Calculated properties

| Crystal | System | Theory | Remark | Result |
|---|---|---|---|---|
| InGaZnO4 with an amorphous structure | O atom (of a hydroxyl; neighbours Ga at 1.84 Å (which has 4 O), In at 2.12 Å (5 O); H at 1.042 Å; 1.04 Å from the defect) at interstitial H (charge +1; as a hydroxyl; nearest metals Ga at 2.3 Å, In at 2.7 Å, In at 2.8 Å, Ga at 2.8 Å and In at 3.0 Å), smeared by 1 eV, energy axis anchored to the peak position measured for ZnO | LAK with a full core hole on r2SCAN geometries | such values missed their lab check; a learned potential made the glass | E_onset (O K-edge, σ = 0.25 Mb) 533.17 eV; intensity-weighted mean energy of the O K-edge absorption (528–548 eV) 539.63 eV; oxygen K-edge absorption peak energy (1st of 2 peaks) 535.4 eV; O K-edge absorption peak energy (2nd of 2 peaks) 540.4 eV |
| amorphous InGaZnO_x (In/Ga/Zn molar ratio 4/2/3) | O atom (neighbours Zn at 2.02 Å (which has 4 O), In at 2.06 Å (6 O), Zn at 2.07 Å (4 O), In at 2.14 Å (5 O)), defect-free melt-quenched model 3, after rearrangement to a lower-energy configuration, 1 eV broadening, energies calibrated against the measured peak of ZnO | r2SCAN with half a core hole | such values missed their lab check; a learned potential made the glass | E_onset (O K-edge, σ = 0.25 Mb) 531.15 eV; intensity-weighted mean energy of the O K-edge absorption (528–548 eV) 538.69 eV; oxygen K-edge absorption peak energy (1st of 4 peaks) 532.4 eV; O K-edge absorption peak energy (2nd of 4 peaks) 535.3 eV; photon energy at the 3rd of 4 O K-edge absorption maxima 536.7 eV; X-ray absorption peak energy E_p (O K edge, 4th of 4 peaks) 538.8 eV |
| amorphous InGaZnO_x (In/Ga/Zn molar ratio 4/1/1) | O atom (neighbours In at 2.10 Å (which has 5 O), In at 2.12 Å (5 O), In at 2.12 Å (5 O), In at 2.52 Å (6 O); 2.74 Å from the defect) at an O vacancy (charge +2; the missing O was bonded to 3 In and 1 Zn; nearest metals In at 2.3 Å, In at 2.4 Å, In at 2.4 Å, Zn at 2.7 Å and Ga at 3.6 Å), smeared by 1 eV, energy axis anchored to the peak position measured for ZnO | r2SCAN with half a core hole | such values missed their lab check; a learned potential made the glass; includes a lasting rearrangement of the glass | E_onset (O K-edge, σ = 0.25 Mb) 530.82 eV; intensity-weighted mean energy of the O K-edge absorption (528–548 eV) 538.28 eV; oxygen K-edge absorption peak energy (1st of 3 peaks) 533.2 eV; O K-edge absorption peak energy (2nd of 3 peaks) 538.4 eV; photon energy at the 3rd of 3 O K-edge absorption maxima 542.1 eV |
| amorphous InGaZnO_x (In/Ga/Zn molar ratio 1/1/2) | O atom (neighbours Zn at 1.92 Å (which has 4 O), Zn at 1.97 Å (6 O), In at 2.12 Å (5 O), Ga at 2.17 Å (6 O); 2.95 Å from the defect) at an O vacancy (charge 0; the missing O was bonded to 1 In, 1 Ga and 2 Zn; nearest metals Zn at 1.8 Å, Ga at 2.1 Å, In at 2.5 Å, Zn at 2.6 Å and Zn at 2.9 Å), smeared by 1 eV, energy axis anchored to the peak position measured for ZnO | LAK with a full core hole on r2SCAN geometries | such values missed their lab check; a learned potential made the glass | E_onset (O K-edge, σ = 0.25 Mb) 531.36 eV; intensity-weighted mean energy of the O K-edge absorption (528–548 eV) 538.67 eV; oxygen K-edge absorption peak energy (1st of 3 peaks) 535.2 eV; O K-edge absorption peak energy (2nd of 3 peaks) 538.6 eV; photon energy at the 3rd of 3 O K-edge absorption maxima 546.6 eV |
| amorphous In-Ga oxide (In:Ga = 1:1) | O atom (neighbours Ga at 1.81 Å (which has 4 O), In at 2.12 Å (5 O), In at 2.12 Å (6 O)), defect-free, quenched sample 2, rearranged to a lower form, 1 eV broadening, energy scale calibrated to ZnO's measured peak | r2SCAN with half a core hole | such values missed their lab check; a learned potential made the glass | E_onset (O K-edge, σ = 0.25 Mb) 531.87 eV; intensity-weighted mean energy of the O K-edge absorption (528–548 eV) 539.01 eV; oxygen K-edge absorption peak energy (1st of 4 peaks) 534.8 eV; O K-edge absorption peak energy (2nd of 4 peaks) 537.3 eV; photon energy at the 3rd of 4 O K-edge absorption maxima 542.8 eV; X-ray absorption peak energy E_p (O K edge, 4th of 4 peaks) 546.9 eV |